Calculated properties

With harmonic transition-state theory on rev-vdW-DF2, we obtain for the reaction Ru(dmbd)(CO)3* → Ru(dmbd)(CO)2* + CO* on Ru(10-11) (dmbd: 2,3-dimethylbutadiene) (remark: this method missed its lab check on barriers; it probably has a faster way to split) a log10 k_fwd (s⁻¹) at 200 °C of 12.5, a log10 k_fwd (s⁻¹) at 300 °C of 12.6, a log10 k_fwd (s⁻¹) at 400 °C of 12.6, a common logarithm of the rate constant of the back reaction in s⁻¹ per site, at 300 °C and unit coverages of 6.8 and a common logarithm of the reaction probability per molecule striking the surface from the gas at 300 °C of 0.0.
Calculations on the ligand dissociation step Ir(hfac)(CO)(a) → Ir(CO)(a) + hfac(a) at the (211) face of Ir (hfac: hexafluoroacetylacetonate) with harmonic transition-state theory on rev-vdW-DF2 (remark: this method missed its lab check on barriers; no saddle was found on the path) yield a log10 k_fwd (s⁻¹) at 200 °C of 11.0, a log10 k_fwd (s⁻¹) at 300 °C of 11.6, a log10 k_fwd (s⁻¹) at 400 °C of 12.0 and a common logarithm of the rate constant of the back reaction in s⁻¹ per site, at 300 °C and unit coverages of 8.1.
Calculations on the dissociation of Ru(CH3C(CH2)C(CH2)CH2)* into Ru* and CH3C(CH2)C(CH2)CH2* on Al-terminated RuAl(100) with harmonic transition-state theory on r²SCAN+rVV10//rev-vdW-DF2 (remark: the same calculation in rev-vdW-DF2 missed its lab check on barriers; DFT didn't follow the whole path) yield a log10 k_fwd (s⁻¹) at 200 °C of -1.7, a log10 k_fwd (s⁻¹) at 300 °C of 1.0, a log10 k_fwd (s⁻¹) at 400 °C of 2.9 and a common logarithm of the rate constant of the back reaction in s⁻¹ per site, at 300 °C and unit coverages of 8.8.
With harmonic transition-state theory on RPBE//rev-vdW-DF2, we obtain for the reaction CF* → C* + F* on Rh(111) a log10 k_fwd (s⁻¹) at 200 °C of -3.2, a log10 k_fwd (s⁻¹) at 300 °C of -0.3, a log10 k_fwd (s⁻¹) at 400 °C of 1.7 and a common logarithm of the rate constant of the back reaction in s⁻¹ per site, at 300 °C and unit coverages of 4.4.
With harmonic transition-state theory on RPBE//rev-vdW-DF2, we obtain for the reaction Ti(CH3CH(CH2)CH3)(N(CH3)2)2Cl* + H* → Ti(N(CH3)2)2Cl* + CH3CH(CH3)CH3* on Al-terminated γ-TiAl(110) a log10 of the forward reaction rate per site in s⁻¹ at unit coverages and 200 °C of 5.7, a log10 of the forward reaction rate per site in s⁻¹ at unit coverages and 300 °C of 7.0, a log10 of the forward reaction rate per site in s⁻¹ at unit coverages and 400 °C of 8.0 and a common logarithm of the rate constant of the back reaction in s⁻¹ per site, at 300 °C and unit coverages of -6.6.
Calculations on CH2CHCH* → CHCHCH* + H* on the Si-terminated (10-11) surface of hexagonal MoSi2 with harmonic transition-state theory on r²SCAN+rVV10//rev-vdW-DF2 (remark: the same calculation in rev-vdW-DF2 missed its lab check on barriers) yield a log10 k_fwd (s⁻¹) at 200 °C of 7.7, a log10 k_fwd (s⁻¹) at 300 °C of 8.5, a log10 k_fwd (s⁻¹) at 400 °C of 9.2 and a common logarithm of the rate constant of the back reaction in s⁻¹ per site, at 300 °C and unit coverages of 3.2.
Calculations on dissociation of adsorbed CHOH into HCO* and H* on Si-terminated Mo3Si(110) with harmonic transition-state theory on RPBE//rev-vdW-DF2 yield a log10 k_fwd (s⁻¹) at 200 °C of 7.8, a log10 k_fwd (s⁻¹) at 300 °C of 8.8, a log10 k_fwd (s⁻¹) at 400 °C of 9.5 and a common logarithm of the rate constant of the back reaction in s⁻¹ per site, at 300 °C and unit coverages of 7.8.
With harmonic transition-state theory on optB88-vdW//rev-vdW-DF2, we obtain for the reaction Si3H8* + Br* → SiH3SiH2SiH2* + HBr* on Si-terminated NbSi2(10-12) (remark: the same calculation in rev-vdW-DF2 missed its lab check on barriers; only an estimate, as no saddle converged) a log10 of the forward reaction rate per site in s⁻¹ at unit coverages and 200 °C of -1.9, a log10 of the forward reaction rate per site in s⁻¹ at unit coverages and 300 °C of 0.9, a log10 of the forward reaction rate per site in s⁻¹ at unit coverages and 400 °C of 2.9 and a common logarithm of the rate constant of the back reaction in s⁻¹ per site, at 300 °C and unit coverages of 7.2.
Calculations on the reaction CCCC* → 2 C2* on Si-terminated TaSi2(10-12) with harmonic transition-state theory on rev-vdW-DF2 (remark: this method missed its lab check on barriers) yield a log10 k_fwd (s⁻¹) at 200 °C of -1.3, a log10 k_fwd (s⁻¹) at 300 °C of 1.3, a log10 k_fwd (s⁻¹) at 400 °C of 3.2 and a common logarithm of the rate constant of the back reaction in s⁻¹ per site, at 300 °C and unit coverages of 8.5.
Calculations on the reaction AlH(N(CH3)2)2* → AlH(N(CH3)2)* + N(CH3)2* on Al-terminated Al3Ta(110) with harmonic transition-state theory on r²SCAN+rVV10//rev-vdW-DF2 (remark: the same calculation in rev-vdW-DF2 missed its lab check on barriers) yield a log10 k_fwd (s⁻¹) at 200 °C of 1.2, a log10 k_fwd (s⁻¹) at 300 °C of 3.3, a log10 k_fwd (s⁻¹) at 400 °C of 4.8, a common logarithm of the rate constant of the back reaction in s⁻¹ per site, at 300 °C and unit coverages of 7.5 and a common logarithm of the reaction probability per molecule striking the surface from the gas at 300 °C of 0.0.
With harmonic transition-state theory on r²SCAN+rVV10//rev-vdW-DF2, we obtain for bond scission in Ta(CH3O)2(NH3)* to give Ta(CH3O)(NH3)* and CH3O* on the N-terminated ε-TaN(10-11) slab (remark: the same calculation in rev-vdW-DF2 missed its lab check on barriers) a log10 k_fwd (s⁻¹) at 200 °C of 4.6, a log10 k_fwd (s⁻¹) at 300 °C of 6.2, a log10 k_fwd (s⁻¹) at 400 °C of 7.3 and a common logarithm of the rate constant of the back reaction in s⁻¹ per site, at 300 °C and unit coverages of 3.9.
With harmonic transition-state theory on rev-vdW-DF2, we obtain for C2H2(ads) → 2 CH(ads) on W(110) (remark: this method missed its lab check on barriers) a log10 k_fwd (s⁻¹) at 200 °C of 2.3, a log10 k_fwd (s⁻¹) at 300 °C of 4.3, a log10 k_fwd (s⁻¹) at 400 °C of 5.6, a common logarithm of the rate constant of the back reaction in s⁻¹ per site, at 300 °C and unit coverages of 1.4 and a common logarithm of the reaction probability per molecule striking the surface from the gas at 300 °C of 0.0.
Calculations on Al(CH3)3Cl* → Al(CH3)3* + Cl* on Al/Ir-terminated IrAl(110) with harmonic transition-state theory on optB88-vdW//rev-vdW-DF2 (remark: the same calculation in rev-vdW-DF2 missed its lab check on barriers; further bonds break past the saddle) yield a log10 k_fwd (s⁻¹) at 200 °C of 11.1, a log10 k_fwd (s⁻¹) at 300 °C of 11.4 and a log10 k_fwd (s⁻¹) at 400 °C of 11.6.
Calculations on the reaction SiN(CH3)2* → N(CH3)2* + Si* on Si/Ti-terminated C54-TiSi2(131) (axes a < b < c) with harmonic transition-state theory on RPBE//rev-vdW-DF2 yield a log10 k_fwd (s⁻¹) at 200 °C of 10.7, a log10 k_fwd (s⁻¹) at 300 °C of 11.2, a log10 k_fwd (s⁻¹) at 400 °C of 11.5 and a common logarithm of the rate constant of the back reaction in s⁻¹ per site, at 300 °C and unit coverages of 8.8.
Calculations on CH3CHCH2* → CH3CCH2* + H* on Al/Rh-terminated RhAl(110) with harmonic transition-state theory on optB88-vdW//rev-vdW-DF2 (remark: the same calculation in rev-vdW-DF2 missed its lab check on barriers) yield a log10 k_fwd (s⁻¹) at 200 °C of 3.9, a log10 k_fwd (s⁻¹) at 300 °C of 5.4, a log10 k_fwd (s⁻¹) at 400 °C of 6.5, a common logarithm of the rate constant of the back reaction in s⁻¹ per site, at 300 °C and unit coverages of 8.8 and a common logarithm of the reaction probability per molecule striking the surface from the gas at 300 °C of -3.6.
Calculations on the reaction PhMe* → cyclo[C(CH2)CHCHCHCHCH]* + H* on Mo(110) with harmonic transition-state theory on optB88-vdW//rev-vdW-DF2 (remark: the same calculation in rev-vdW-DF2 missed its lab check on barriers) yield a log10 k_fwd (s⁻¹) at 200 °C of 10.9, a log10 k_fwd (s⁻¹) at 300 °C of 11.3, a log10 k_fwd (s⁻¹) at 400 °C of 11.5, a common logarithm of the rate constant of the back reaction in s⁻¹ per site, at 300 °C and unit coverages of 4.8 and a common logarithm of the reaction probability per molecule striking the surface from the gas at 300 °C of 0.0.
Calculations on the reaction CH2CCC* → CH2C* + C2* on Co/Si-terminated CoSi(100) with harmonic transition-state theory on RPBE//rev-vdW-DF2 yield a log10 k_fwd (s⁻¹) at 200 °C of -0.1, a log10 k_fwd (s⁻¹) at 300 °C of 2.3, a log10 k_fwd (s⁻¹) at 400 °C of 3.9 and a common logarithm of the rate constant of the back reaction in s⁻¹ per site, at 300 °C and unit coverages of 7.4.
With harmonic transition-state theory on rev-vdW-DF2, we obtain for the reaction Al(N(CH3)2)(iPr-amd)* → Al(N(CH3)2)* + iPr-amd* on Al/Ni-terminated NiAl(110) (iPr-amd: N,N'-diisopropylacetamidinate) (remark: this method missed its lab check on barriers; the saddle has no imaginary mode on a rigid slab; DFT didn't follow the whole path) a log10 k_fwd (s⁻¹) at 200 °C of -1.3, a log10 k_fwd (s⁻¹) at 300 °C of 1.3, a log10 k_fwd (s⁻¹) at 400 °C of 3.2 and a common logarithm of the rate constant of the back reaction in s⁻¹ per site, at 300 °C and unit coverages of 8.4.
With harmonic transition-state theory on r²SCAN+rVV10//rev-vdW-DF2, we obtain for the surface reaction H2O(ads) + O(ads) → 2 OH(ads) on Si-terminated NiSi2(111) (remark: the same calculation in rev-vdW-DF2 missed its lab check on barriers) a log10 of the forward reaction rate per site in s⁻¹ at unit coverages and 200 °C of 12.0, a log10 of the forward reaction rate per site in s⁻¹ at unit coverages and 300 °C of 12.1, a log10 of the forward reaction rate per site in s⁻¹ at unit coverages and 400 °C of 12.1 and a common logarithm of the rate constant of the back reaction in s⁻¹ per site, at 300 °C and unit coverages of -7.2.
Calculations on the reaction Ni(cyclo[CCHCHCHCH])(NO)* → Ni(NO)* + cyclo[CCHCHCHCH]* on Ni(111) with harmonic transition-state theory on rev-vdW-DF2 (remark: this method missed its lab check on barriers; a ligand is bound by another atom than usual; close to its periodic image, so may depend on the cell's size) yield a log10 k_fwd (s⁻¹) at 200 °C of -0.2, a log10 k_fwd (s⁻¹) at 300 °C of 2.1, a log10 k_fwd (s⁻¹) at 400 °C of 3.7 and a common logarithm of the rate constant of the back reaction in s⁻¹ per site, at 300 °C and unit coverages of 11.5.
Calculations on CHOH* → HCO* + H* on Ru/Si-terminated RuSi(110) with the CsCl structure with harmonic transition-state theory on optB88-vdW//rev-vdW-DF2 (remark: the same calculation in rev-vdW-DF2 missed its lab check on barriers) yield a log10 k_fwd (s⁻¹) at 200 °C of 8.9, a log10 k_fwd (s⁻¹) at 300 °C of 9.6, a log10 k_fwd (s⁻¹) at 400 °C of 10.1 and a common logarithm of the rate constant of the back reaction in s⁻¹ per site, at 300 °C and unit coverages of 7.0.
Calculations on the reaction Zn(dmap)* → Zn* + dmap* on Cu(111) (dmap: 1-dimethylamino-2-propoxide) with harmonic transition-state theory on r²SCAN+rVV10//rev-vdW-DF2 (remark: the same calculation in rev-vdW-DF2 missed its lab check on barriers) yield a log10 k_fwd (s⁻¹) at 200 °C of 4.7, a log10 k_fwd (s⁻¹) at 300 °C of 6.1, a log10 k_fwd (s⁻¹) at 400 °C of 7.1 and a common logarithm of the rate constant of the back reaction in s⁻¹ per site, at 300 °C and unit coverages of 8.7.
Calculations on the reaction Ir(Me-amd)* → Ir(CH3NC(CH2)NCH3)* + H* on Si-terminated IrSi(011) (axes b < a < c) (Me-amd: N,N'-dimethylacetamidinate) with harmonic transition-state theory on RPBE//rev-vdW-DF2 yield a log10 k_fwd (s⁻¹) at 200 °C of -1.6, a log10 k_fwd (s⁻¹) at 300 °C of 0.8, a log10 k_fwd (s⁻¹) at 400 °C of 2.5 and a common logarithm of the rate constant of the back reaction in s⁻¹ per site, at 300 °C and unit coverages of 5.4.
Calculations on the reaction SiCl2OC(CH3)(CHC(CH3)(O))* → SiClOC(CH3)(CHC(CH3)(O))* + Cl* on Ni/Si-terminated NiSi(111) with harmonic transition-state theory on r²SCAN+rVV10//rev-vdW-DF2 (remark: the same calculation in rev-vdW-DF2 missed its lab check on barriers; the surface itself rearranges) yield a log10 k_fwd (s⁻¹) at 200 °C of 4.7, a log10 k_fwd (s⁻¹) at 300 °C of 6.1, a log10 k_fwd (s⁻¹) at 400 °C of 7.1 and a common logarithm of the rate constant of the back reaction in s⁻¹ per site, at 300 °C and unit coverages of 3.8.
With harmonic transition-state theory on rev-vdW-DF2, we obtain for NH(ad) → H(ad) + N(ad) on PtSi(011) (Si termination, b < a < c) (remark: this method missed its lab check on barriers; the surface itself rearranges) a log10 k_fwd (s⁻¹) at 200 °C of -4.9, a log10 k_fwd (s⁻¹) at 300 °C of -1.8, a log10 k_fwd (s⁻¹) at 400 °C of 0.4 and a common logarithm of the rate constant of the back reaction in s⁻¹ per site, at 300 °C and unit coverages of 3.3.
Calculations on the reaction Ti(CH3)(NH)Cl3* → Ti(CH3)Cl3* + NH* on N/Ti-terminated TiN(100) with harmonic transition-state theory on optB88-vdW//rev-vdW-DF2 (remark: the same calculation in rev-vdW-DF2 missed its lab check on barriers; the barrier may be too low, as DFT didn't follow the whole path) yield a log10 k_fwd (s⁻¹) at 200 °C of -8.8, a log10 k_fwd (s⁻¹) at 300 °C of -5.1, a log10 k_fwd (s⁻¹) at 400 °C of -2.6 and a common logarithm of the rate constant of the back reaction in s⁻¹ per site, at 300 °C and unit coverages of -0.5.
With harmonic transition-state theory on optB88-vdW//rev-vdW-DF2, we obtain for the reaction Al(C2H5)(dmap)* → Al(C2H5)* + dmap* on Al-terminated θ-CuAl2(001) (dmap: 1-dimethylamino-2-propoxide) (remark: the same calculation in rev-vdW-DF2 missed its lab check on barriers; DFT didn't follow the whole path) a log10 k_fwd (s⁻¹) at 200 °C of 2.4, a log10 k_fwd (s⁻¹) at 300 °C of 4.2, a log10 k_fwd (s⁻¹) at 400 °C of 5.5 and a common logarithm of the rate constant of the back reaction in s⁻¹ per site, at 300 °C and unit coverages of 6.1.
With harmonic transition-state theory on optB88-vdW//rev-vdW-DF2, we obtain for the reaction ZrI3* → ZrI2* + I* on Si-terminated ZrSi2(021) (axes c < a < b) (remark: the same calculation in rev-vdW-DF2 missed its lab check on barriers) a log10 k_fwd (s⁻¹) at 200 °C of 7.6, a log10 k_fwd (s⁻¹) at 300 °C of 8.4, a log10 k_fwd (s⁻¹) at 400 °C of 9.0 and a common logarithm of the rate constant of the back reaction in s⁻¹ per site, at 300 °C and unit coverages of 7.4.
With harmonic transition-state theory on r²SCAN+rVV10//rev-vdW-DF2, we obtain for the reaction SiClI* → SiCl* + I* on Si-terminated tetragonal WSi2(112) (remark: the same calculation in rev-vdW-DF2 missed its lab check on barriers; the saddle is mainly another motion than the bond's breaking) a log10 k_fwd (s⁻¹) at 200 °C of 11.3, a log10 k_fwd (s⁻¹) at 300 °C of 11.5, a log10 k_fwd (s⁻¹) at 400 °C of 11.6 and a common logarithm of the rate constant of the back reaction in s⁻¹ per site, at 300 °C and unit coverages of 8.6.
With harmonic transition-state theory on optB88-vdW//rev-vdW-DF2, we obtain for the reaction Al(Cp)* → Al* + (Cp)* on Al-terminated Al3Ti(110) (remark: the same calculation in rev-vdW-DF2 missed its lab check on barriers) a log10 k_fwd (s⁻¹) at 200 °C of 4.8, a log10 k_fwd (s⁻¹) at 300 °C of 6.1, a log10 k_fwd (s⁻¹) at 400 °C of 7.1, a common logarithm of the rate constant of the back reaction in s⁻¹ per site, at 300 °C and unit coverages of 9.1 and a common logarithm of the reaction probability per molecule striking the surface from the gas at 300 °C of 0.0.
Calculations on SiO* dissociation to O* + Si* over Si-terminated CoSi2(111) with harmonic transition-state theory on r²SCAN+rVV10//rev-vdW-DF2 (remark: the same calculation in rev-vdW-DF2 missed its lab check on barriers) yield a log10 k_fwd (s⁻¹) at 200 °C of 1.3, a log10 k_fwd (s⁻¹) at 300 °C of 3.3, a log10 k_fwd (s⁻¹) at 400 °C of 4.8, a common logarithm of the rate constant of the back reaction in s⁻¹ per site, at 300 °C and unit coverages of 8.7 and a common logarithm of the reaction probability per molecule striking the surface from the gas at 300 °C of 0.0.
Calculations on CH3CH* → CH3C* + H* on the Mo/N-terminated β-Mo2N(001) surface with harmonic transition-state theory on rev-vdW-DF2 (remark: this method missed its lab check on barriers) yield a log10 k_fwd (s⁻¹) at 200 °C of 13.0, a log10 k_fwd (s⁻¹) at 300 °C of 13.1, a log10 k_fwd (s⁻¹) at 400 °C of 13.1 and a common logarithm of the rate constant of the back reaction in s⁻¹ per site, at 300 °C and unit coverages of 6.7.